First-principles data

At the transition-state theory on rev-vdW-DF2//r²SCAN+rVV10 (no better than guessing on published processes) level, the initial uptake of bis(2,4-dimethylpentadienyl)ruthenium after the inhibitor bis(dimethylamino)dimethylsilane (100 Pa; a layer with a one-molecule gap in each cell wherever it stays) on bare Ru(0001) versus amorphous Si3N4 with 4.3 NH2 and 4.3 NH per nm² (gas-phase precursor at a pressure of 10 Pa) (remark: this method missed its lab check on sticking probabilities; first steps on ideal surfaces, not a film's selectivity; one patch of a glass that a learned potential made; the slab has a lower form; this approach missed its lab check on selectivity; uptake on Ru(0001) may be too high) shows a log10 of the uptake rate on Ru(0001) over that on Si3N4 (150 °C) of 13.0, a log10 of the uptake rate on Ru(0001) over that on Si3N4 (250 °C) of 10.2 and a log10 of the uptake rate on Ru(0001) over that on Si3N4 (350 °C) of 8.7. According to r²SCAN with semicore states, an O atom (bonded to 2 In and 1 Ga at 1.82 to 2.22 Å) in In-Ga-O in the amorphous phase (In:Ga at. ratio 1:1) (non-defective cell, melt-quench realization 2) (remark: such values missed their lab check; a learned potential made the glass) has a quadrupole coupling C_Q of ¹⁷O of 4.89 MHz. At the PBE0-D3(BJ)//ωB97X-D3(BJ) level, gaseous Cu(NMe2)2 (name: bis(dimethylamido)copper) (remark: not checked against measurements; the double hybrid and the other functionals disagree; a ground state's spin is unsure) shows an adiabatic ionization energy of 6.45 eV. According to r2SCAN, the K(Zr) defect in m-zirconia has a distance from the K atom to its nearest neighbour, O (charge +1) of 2.33 Å, a displacement of the K atom from the lattice site (charge +1) of 0.94 Å, a distance from the K atom to its nearest neighbour, O (charge 0) of 2.31 Å, a displacement of the K atom from the lattice site (charge 0) of 0.20 Å, a distance from the K atom to its nearest neighbour, O (charge -2) of 2.33 Å and a displacement of the K atom from the lattice site (charge -2) of 0.19 Å. According to r²SCAN+rVV10, polar orthorhombic HfO2 (space group 29) with a cation-site Zr fraction of 75% (fully relaxed, single Zr24Hf8O64 SQS) has a mean static permittivity (at fixed strain) of 23.9, a static permittivity along the long axis a (at fixed strain) of 20.7, a static permittivity along b (at fixed strain) of 25.9 and a static permittivity along the polar axis c (at fixed strain) of 25.2. At the PW6B95-D3(BJ)//ωB97X-D3(BJ) level, the vapor-phase conversion of ScCl3 and AlH(CH3)2 into ScHCl2 and Al(CH3)2Cl by exchange of ligands (remark: not checked against measurements) shows a reaction enthalpy at 298 K of 49.5 kJ/mol. At the ωB97X-D3(BJ) level, gaseous GaF3 (name: gallium trifluoride) shows a harmonic wavenumber (mode 1 of 6 in ascending order) of 183 cm-1, a harmonic wavenumber (mode 2 of 6 in ascending order) of 186 cm-1, a harmonic wavenumber (mode 3 of 6 in ascending order) of 205 cm-1, a harmonic wavenumber (mode 4 of 6 in ascending order) of 673 cm-1, a harmonic wavenumber (mode 5 of 6 in ascending order) of 753 cm-1 and a harmonic wavenumber (mode 6 of 6 in ascending order) of 754 cm-1. According to r²SCAN+rVV10, an I atom (bonded to Hf, and to Hf of the surface; one of 3 alike) of intact adsorbed HfI4 on hydroxylated (-111) surface of monoclinic HfO2 with 2.3 terminal and 2.3 bridging OH groups per nm² (coverage 0.76 × 10¹⁴ cm⁻²) (remark: at best metastable, as a reacted form is lower; a bond of the surface opens) has a bond length I-Hf of 2.80 Å, a bond length I-Hf (to the surface) of 3.35 Å and a height above the adsorbate-free surface's top heavy atom of 1.4 Å. According to r2SCAN, He diffusing interstitially in W (tungsten) [Im-3m, no. 229] (He in 3-fold W coordination at the rate-determining saddle point for three-dimensional diffusion) has a Bader charge of He of -0.20 e and a Bader volume of He of 3.2 Å³. At the RPBE ΔSCF on r²SCAN+rVV10 geometries level, a C atom (bonded to H, O and C) of intact adsorbed MeCHO on (2×2)-O/Ru(0001) (0.25 ML, hcp hollow) (coverage 0.99 × 10¹⁴ cm⁻²) shows a core-level C 1s binding energy (from the Fermi level, calibrated to one measured line) of 285.40 eV. According to r²SCAN+rVV10 with HSE06 band edges, the Y(Mo) defect in 2H-molybdenum disulfide (remark: this method missed its lab check) has a highest stable charge of 0.00 e. At the ωB97X-D3(BJ) level, gaseous Hf(OSiH2OSiH2OH)Cl3 shows a dipole moment of 5.18 D. According to r2SCAN, a Ga atom (bonded to 5 O; 3.94 Å from the defect) at an O vacancy holding one H (charge +1; as H on metal; the missing O was bonded to 2 In and 2 Ga; nearest metals Ga at 1.8 Å, Ga at 2.0 Å, In at 2.3 Å, In at 2.4 Å and Ga at 3.4 Å) in amorphous In-Ga-Zn oxide (In:Ga:Zn = 4:1:1) (remark: not checked against measurements; a learned potential made the glass; without the cell's charged background, about 0.2 eV higher per unit of positive charge; with the core hole its sign may differ) has an initial-state Ga 1s binding-energy shift (relative to its element's mean in the defect-free film) of -0.10 eV and an initial-state Ga 1s binding-energy shift (relative to the same atom without the defect) of 0.09 eV. At the r²SCAN+rVV10 level, a short-circuited TiC(111)/Al0.67Sc0.33N(0001)/TiC(111) capacitor with a wurtzite film and C-terminated electrodes (8 cation planes across the film, ordered cation sublattice with zigzag chains of the minority species, film's in-plane lattice imposed on NaCl-type TiC, no domain walls) (remark: not checked against measurements) shows a mean out-of-plane polar cation-anion offset in the bulk of 0.50 Å. According to HSE06 ΔSCF on r²SCAN geometries, a Zn atom (neighbours O at 1.87, 1.95 and 2.19 Å; H at 1.69 Å; nearest metal Ga at 2.91 Å; 1.69 Å from the defect) at an O vacancy holding one H (charge -1; as H on metal; the missing O was bonded to 1 Ga and 3 Zn; nearest metals Zn at 2.0 Å, Ga at 2.2 Å, Zn at 2.5 Å, Zn at 2.5 Å and Zn at 2.7 Å) in reduced-density amorphous InGaZnO4 (ρ = 5.53 g cm⁻³) (remark: not checked against measurements; a learned potential made the glass; it may ionize in a larger cell; metals trap two of the electrons, and in HSE06 such forms are almost never as stable as charge +1; without the cell's charged background, about 0.2 eV higher per unit of positive charge) has a core-level Zn 2p binding-energy shift (relative to its element's mean in the defect-free film) of 0.45 eV. According to r²SCAN+rVV10, an inhibitor layer of butanethiol (bound by BuSH + OH* → C4H9S* + H2O) on wurtzite CoO(0001) with 5.7 bridging OH per nm² (a model of cobalt's native oxide) (1.40 nm² cell) (remark: this method missed its lab check on layers' densities and losses) has a saturation coverage (until sites run out or further molecules gain over 1.0 eV less than the first) of 5.7 molecules per nm².